Computed values

When migration of the rhenium interstitial in hexagonal molybdenum monophosphide [#187] is calculated with r²SCAN (remark: not checked against measurements), the in-plane migration barrier, (001) plane is 0.75 eV, the 3D migration barrier is 1.10 eV and the dissolution energy of Re at the rate-limiting saddle point (reference: bulk rhenium) is 8.24 eV.

When the reaction SiICH3* → SiCH3* + I* on Si/Ti-terminated Ti5Si3(0001) is calculated with optB88-vdW//rev-vdW-DF2 (remark: the same calculation in rev-vdW-DF2 missed its lab check; the program warned about an electronic state; the saddle is mainly another motion than the bond's breaking), the transition-state energy relative to the adsorbed reactant is 0.66 eV.

We ran r2SCAN+rVV10 on a gain peak (mostly the O-H stretch of hydrogen-bonded OH bonded to Ge) in the infrared difference spectrum (after less before, reacting groups only, field normal to the surface, 20 cm-1 line width) of the step Ge-O-H* + HfCl4 → Ge-O-HfCl3* + HCl (earlier: GeCl4 binds at O-H and loses Cl as HCl, then H2O replaces the grafted group's Cl with OH, releasing HCl (three times)) on α-cristobalite SiO2(101) with 4.9 single silanols per nm² (1.6 nm² cell) (remark: such values missed their lab check in r2SCAN+rVV10; the product may have lower forms) and found that its harmonic frequency is 3281 cm^-1.

We ran r²SCAN on a defect pair of a gallium-on-hafnium substitution and a tantalum-on-hafnium substitution in hafnium zirconate [#7] (polar orthorhombic phase, alternating Hf/Zr (001) layers, charge state 0) and found that its average net Bader charge of 2 oxygen atoms at a distance of 3.3 Å from the defect centre is -1.31 e, its O Bader charge (one atom, 3.4 Å from the defect center) is -1.31 e, its O Bader charge (one atom, 3.7 Å from the defect center) is -1.28 e, its O Bader charge (one atom, 3.8 Å from the defect center) is -1.31 e, its O Bader charge (one atom, 4.9 Å from the defect center) is -1.32 e and its Zr Bader charge (one atom, 4.9 Å from the defect center) is 2.68 e.

We ran ωB97X-D3(BJ) on the gas-phase abstraction Hf(CH3O)4 + Br → Hf(CH3O)3(HCHO) + HBr and found that its distance between the C and H atoms of the reacting bond in the first reactant is 1.10 Å, its BO_Mayer(C–H) of the reacting bond in reactant 1 is 0.98, its q_Hirshfeld(Hf) in the first reactant is 0.88 e and its Hirshfeld charge of the reaction-site C atom in the first reactant is -0.03 e.

When CH₃ adsorbed on Si-terminated IrSi(011) (b < a < c) precovered with 8.9 Cl nm⁻² (supercell area of 1.57 nm²) is calculated with rev-vdW-DF2, the smallest bond length between C of the adsorbate and Si of the surface is 1.88 Å and the C–H bond length in the adsorbate is 1.10 Å.

When an O atom (neighbours Ga at 1.83 Å (which has 4 O), Ga at 1.86 Å (4 O), Zn at 2.02 Å (4 O)) in amorphous mixed oxide of indium, gallium and zinc in the atomic proportions 1:2:1 (defect-free, melt-quenched sample 6, broadened by 1 eV, energy scale aligned to the experimental peak of ZnO) is calculated with LAK with a full core hole on r2SCAN geometries (remark: such values missed their lab check; a learned potential made the glass), the O K-edge onset energy (σ = 0.25 Mb) is 532.38 eV, the E_centroid (O K-edge XAS, 528–548 eV) is 538.66 eV, the O K-edge NEXAFS peak position (1st of 3) is 534.6 eV, the absorption peak position E_peak at the O K edge (peak 2 of 3) is 536.8 eV and the hν at O K-edge XAS peak 3 of 3 is 538.6 eV.

We ran r²SCAN on interstitial O atom in the vicinity of the a-Al₂O₃/a-InGa₃Zn₂O₈ interface (in amorphous Al₂O₃, 3.6 Å away from interface 1, relaxed coordination 1 × Al + 1 × O in charge state +1 and 4 × Al in charge state -2) (remark: one site in one model; the same calculation in HSE06 missed its lab check) and found that its effective correlation energy U_eff at charge state 0 is 1.03 eV and its effective correlation energy U_eff at charge state -1 is 0.31 eV.

We ran ωB97M-V//r2SCAN+rVV10 on the reaction Al* + 3 F* + 3 Htfac(g) → Al vacancy + Al(tfac)3(g) + 3 HF(g) (tfac = trifluoroacetylacetonate) at a top Al atom (originally bonded to 6 F) on (011̄2) surface of α-AlF₃ at its hexacoordinate site (1.92 nm² supercell) (remark: r2SCAN+rVV10 missed its lab check on which materials etch) and found that its overall reaction energy per removed atom is 4.02 eV.

We ran LDA on r2SCAN+rVV10 geometries on an unsupported 6-cation-layer HfO₂ (001) slab cleaved from the monoclinic P21/c phase (bare 2×1 supercell of 53 Å² with 1 Ca substituting for Hf and 1 O vacancy, dopants in cation layer 2 from the surface) (remark: not checked against measurements; includes a lasting rearrangement of the host; includes a move of the O vacancy to the surface) and found that its solution energy per calcium atom from rock-salt CaO, releasing monoclinic HfO₂ is 0.733 eV per Ca and its dopant-induced shift in the vacuum-level step ΔE_vac (dopant side minus far side) is -0.25 eV.

When the product complex of the gas-phase protolysis TaCp(CO)4 + PH3 → Ta(PH2)(CO)4 + CpH (singlet) is calculated with ωB97M-V//ωB97X-D3(BJ) (remark: not checked against measurements), the enthalpy minus the summed enthalpies of the isolated reactants, all at 298 K is 84.9 kJ/mol.

When a Ga atom (with a share of the trapped electrons; neighbours O at 1.90, 2.00 and 2.06 Å; H at 1.79 Å; nearest metal In at 2.75 Å; 1.5 Å from the defect) at an O vacancy holding one H (charge -1; as H on metal; the missing O was bonded to 2 In and 1 Ga; nearest metals Ga at 1.5 Å, In at 2.0 Å, In at 2.6 Å, In at 3.2 Å and Ga at 3.2 Å) in amorphous In-Ga oxide (In:Ga = 2:1) is calculated with LAK ΔSCF on r2SCAN geometries (remark: not checked against measurements; a learned potential made the glass; it may ionize in a larger cell; metals trap two of the electrons, and in HSE06 such forms are almost never as stable as charge +1; without the cell's charged background, about 0.2 eV higher per unit of positive charge), the Ga 2p core-level shift (CLS) from the mean Ga binding energy in the pristine film is -0.75 eV.

We ran binary-encounter-Bethe (BEB) theory on Hartree-Fock orbitals with an ωB97M-V threshold on gaseous In(EtCp)Me (name: (ethylcyclopentadienyl)(methyl)indium) (remark: this method missed its lab check) and found that its peak electron-impact total ionization cross section (TICS) is 23.7 Å².

We ran r2SCAN+rVV10 on GaN(0001) with 75% of the surface Ga atoms terminated by NH₂ and 25% by NH₃, after replacement of 2.9 NH₂/nm² with Cl (1.05 nm² supercell) (remark: from a provisional projection; the polar slab has an unscreened field) and found that its mean ICOHP in the starting surface of the gallium–nitrogen back bonds that remain intact, surface Ga subsequently bonded to 1 added Cl is -5.64 eV and its ICOHP_avg,after of retained Ga–N back bonds for surface Ga coordinated by 1 added Cl is -5.84 eV.

When the removal of one surface atom as PBr3(g) on initially unpassivated InP(110) with bromine adsorbed to an areal density of 12.2 atoms/nm² (1.47 nm² supercell) is calculated with HSE06//r2SCAN+rVV10 (remark: not checked against measurements; a rebuilt layer, which a real surface needn't reach; an upper bound), the E_removal (easiest site found, any ligands from the surface) is 2.27 eV.

We ran RPBE//r2SCAN+rVV10 on the reaction Cl(g) + H* → HCl(g) (abstraction by a radical) at a surface Ge atom on H-covered Ge(001)-2×1 (2.56 nm² cell) (remark: not checked against measurements; the path is probably at a poor site) and found that its reaction energy ΔE, separated reactants → separated products is -1.54 eV, its reaction energy ΔE, separated reactants → adsorbed products (before desorption) is -1.44 eV and its E_des of the gaseous product is -0.09 eV.

When W incorporated on an interfacial Al lattice site in a commensurate Al₃Sc(111)/Ru(0001) heterostructure (most strongly compressed Al site, area per solute 0.87 nm², surface cells matched 3:13, θ = 16.1°, ε(Ru) = 2.7% and 2.7%) is calculated with r²SCAN (remark: not checked against measurements; an idealized interface, with no sites tried inside the Ru), the solute segregation energy, referenced to a substitutional site in bulk Al₃Sc (negative values favour segregation) is 0.18 eV.

When TS2 (aqueous Ti–O cleavage by HF₂⁻, Ti(OH)₃-OTi(OH)₃ cluster model of TiO₂) (6 further explicit waters, etchant at 1 mol/L, a path on which the metal first binds the new group; at this point: Ti-F forms) is calculated with ωB97M-V/SMD//B3LYP-D4, the Wiberg bond index of the Ti–O bond to the leaving group is 0.70, the charge of the central Ti in Knizia's intrinsic atomic orbital scheme is 1.43 e, the net atomic charge of the leaving O from IAO population analysis is -0.74 e and the Wiberg index for the partially formed Ti-F bond is 0.05.

We ran harmonic transition-state theory on RPBE//rev-vdW-DF2 on the reaction Mo((CH3)3CN)2(N(CH3)2)2* → Mo((CH3)3CN)2(CH3NCH2)(N(CH3)2)* + H* on Si-terminated tetragonal MoSi2(112) precovered with 1.8 (CH3)3CN per nm² (supercell area of 1.65 nm²) (remark: the surface itself rearranges; the barrier may be far too high, as the path may not begin at the reactant's lowest pose; only an estimate, as no saddle converged; may be too fast, as any rise to the separated fragments isn't counted; the reactant is unbound in this method, so this means little) and found that its log10 of the forward rate constant in s⁻¹ at 200 °C is 6.7, its log10 of the forward rate constant in s⁻¹ at 300 °C is 7.9 and its log10 of the forward rate constant in s⁻¹ at 400 °C is 8.7.

When an N atom (bonded to 3 H, and to Hf of the surface; donating an H bond to O) of intact adsorbed NH3 on surface-hydroxylated m-HfO₂(001) (7.6 OH_br/nm²) (adsorption density 0.95 nm⁻²) is calculated with PBEsol ΔSCF on r2SCAN+rVV10 geometries (remark: its lab check passed, but had no case like this), the BE(N 1s) relative to E_vac of the surface prior to adsorption (single-line experimental calibration) is 405.16 eV.

We ran optB88-vdW//rev-vdW-DF2 on CH₃CH₂I* → C₂H₅* + I* on Ru(0001) precovered with 4.9 × 10¹⁴ C₂H₅ cm⁻² (supercell area of 1.02 nm²) (remark: the same calculation in rev-vdW-DF2 missed its lab check on clean surfaces' barriers; the layer has a lower arrangement that the search missed; the program warned about an electronic state; the search may have missed a lower arrangement of the layer; any barrier to entering the layer is left out) and found that its saddle-point energy with respect to the gaseous reactant is -0.53 eV.

We ran r2SCAN ΔSCF on r2SCAN+rVV10 geometries on an N atom (in C4H13N2Si; bonded to 2 C and Si, and to Al of the surface) of the adsorbed product of the step O-H* + SiH(NMe2)3 → O-SiH(NMe2)2* + HNMe2 on chlorinated α-Al₂O₃ (0001), terminal Cl at 5.1 nm⁻², bridging OH at 5.1 nm⁻² (adsorption density 0.73 nm⁻²) (remark: not checked against measurements; the product may have lower forms) and found that its N 1s XPS chemical shift vs. gas-phase SiH[N(CH3)2]3 (N bonded to 2 C and Si) is 2.97 eV, its initial-state N 1s binding-energy shift vs. N bound to 2 C and Si in gas-phase tris(dimethylamino)silane (TDMAS) is 4.06 eV and its final-state (screening) part of the N 1s shift relative to N bonded to 2 C and Si in gaseous SiH(NMe2)3 is -1.09 eV.

We ran DD-PBE0 on HSE06 geometries on a rhodium-on-silicon substitution in 4H-carborundum [#186] (4H polytype, charge -1, spin 1, on the hexagonal site of Si, about Cs symmetry, nucleus: Si with 4 C at 1.85 to 1.89 Å, 3.08 Å from the atom with the most spin, mean of 2 alike) (remark: the ground state is unsure) and found that its site spin magnetisation (Voronoi-cell integration) is 0.031 electrons.

When Th diffusion in bulk Ir is calculated with rev-vdW-DF2 (remark: the same calculation in r2SCAN missed its lab check), the diffusion barrier of the Th_IrV_Ir pair is 2.44 eV.

When C2(ads) → 2 C(ads) on NiAl(100) (Al termination) is calculated with rev-vdW-DF2 (remark: the saddle has no imaginary mode on a rigid slab), the r‡(C–C), breaking bond is 1.65 Å, the net Bader charge of the adsorbate at the transition state is -3.48 e and the ZPE correction to Ea,fwd is -0.08 eV.

We ran r2SCAN ΔSCF on HSE06 geometries on a Si atom (bonded to 3 N at 1.73 to 2.10 Å and 1 Ga at 2.53 Å; 2.5 Å from the defect's centre; 1.7 Å into the amorphous Si3N4 from the interface at the metal face (0001) of Al0.25Ga0.75N) at a Ga dangling bond (backed by three N) (charge -1; 0.5 Å into the Al0.25Ga0.75N from the interface at the metal face (0001) of Al0.25Ga0.75N) in a stack of Al₀.₂₅Ga₀.₇₅N with Si₃N₄ films on its polar faces (remark: atoms' shifts narrowly missed their lab check; one small model of the interface; the defect has rebonded away from its first site; the frozen core made Si's shifts 12% too large in test molecules) and found that its Si 2p chemical shift from the average binding energy in the bulk-like region of the amorphous Si₃N₄ in the absence of the defect is -0.96 eV.

When the aqueous cleavage of the Zr-O bond of Zr(OH)3-OZr(OH)3 (a cluster model of ZrO2) by water (helped by NH3) (3 further explicit waters, etchant at 1 mol/L, hydrolysis) is calculated with r2SCAN-D4/SMD//B3LYP-D4 (remark: this method missed its lab check; in ωB97M-V/SMD it lies below a neighboring minimum, so is no barrier from that side; includes the metal's uptake of water; the metal may hold too few waters; forms with a further bridge, which can be much lower, were left out), the activation free energy ΔG‡ for breaking the Zr-O bond at 25 °C (referenced to infinitely separated reactants) is -52.7 kJ/mol.

When OOH adsorbed on the Mo(110) surface with 2.3 preadsorbed EtCp ligands per nm² (supercell area of 1.75 nm²) is calculated with optB88-vdW//rev-vdW-DF2 (remark: the same calculation in rev-vdW-DF2 missed its lab check on clean surfaces; includes a transfer of charge that depends on the cell, and is probably overstated; an adsorbed state may be short-lived; only a state on top of the layer, and a chemisorbed one may have been missed), the formation energy relative to H₂O(g) and H₂(g) is 4.18 eV.

We ran CCSD(T)//ωB97X-D3(BJ) on GaH₂F + H₂ → GaH₃ + HF (gas-phase protonolysis) (remark: the same calculation in ωB97M-V missed its lab check on activation energies; its basis overbinds saddles with such heavy atoms, so the barrier is probably too low) and found that its activation enthalpy at 298 K relative to the separated reactants on the singlet surface is 104.7 kJ/mol.

When the band of the antisymmetric W-C stretch of C bonded to O and three W (mixed with the symmetric W-O stretch of O bonded to C and two W; the higher in wavenumber of 2 such; one mode per cell) at the reacting site after the step Mo(CO)6 → Mo(CO)5* + CO* on pristine W(110) (1.1 nm² surface cell) is calculated with r2SCAN+rVV10 (remark: not checked against measurements; the product may have lower forms), the IR intensity per cell with the field normal to the surface is 0.0 km/mol.

When an intermediate in the Ru(SiCl₃)F₄ + SiCl₃F channel of the gas-phase RuF₅ + Si₂Cl₆ reaction (quartet, whose only reacting bonds are the old Ru-F and the new Si-F) is calculated with r2SCAN-D4//ωB97X-D3(BJ) (remark: not checked against measurements), the enthalpy minus the summed enthalpies of the isolated reactants, all at 298 K is -90.8 kJ/mol.

We ran all-electron r2SCAN ΔSCF on r2SCAN+rVV10 geometries on an N atom (bonded to 2 C) of gaseous 1,2,4-triazole (molecule in isolation) and found that its N 1s chemical shift referenced to the nitrogen atom bonded to 3 H in the free NH₃ molecule is -0.51 eV.